Computed values

* Sn adatom on a free-standing 1H-MoS$_2$ monolayer with a V_S2 column vacancy (top and bottom S of the same column missing), at the transition state for passing through: r2SCAN+rVV10 (remark: the spin state depends on the k-mesh; the top is a crossing of two electronic states) m$_{Hirshfeld}$(Sn) 0.03 μ_B, N↑ − N↓ 0 μ_B